Simulation summary

DFT (r2SCAN) predicts that interstitial B paired with interstitial O in copper (Cu) in Fm-3m, #225 (108-site supercell, B–O distance 2.81 Å, 2 shared host neighbors, B coordinated by 6 Cu and O by 6 Cu) has a relaxation volume difference ΔΩ_rel (pair minus sum of isolated defects) of -0.3 Å3, a greatest distance moved by a host atom of 0.25 Å, a Bader charge on B of -0.24 e, a nearest B–Cu separation of 1.91 Å, a Bader charge on O of -1.14 e and a nearest O–Cu separation of 1.94 Å.